Formula & Space group & Method & Mean atomic volume [Å³/atom] \\
\hline
PtRu$_2$ & R$\bar{3}$m, No. 166 & r2SCAN & 14.1 \\